Calculated properties

r2SCAN+rVV10 gives Hf0.5Zr0.5O2 (polar orthorhombic Pca2₁) doped with Ba on 3.12% of the cation sublattice and charge-balanced by vacancies on 1.56% of O sites (clamped to the polar phase's (111) plane at 0% biaxial strain, in its own lowest orientation, one quasi-random Zr16Hf15BaO63 cell) a mean Bader charge of Ba of 1.53 e, a mean Bader charge of Hf of 2.73 e, a mean Bader charge of Zr of 2.68 e and a mean Bader charge of O of -1.35 e.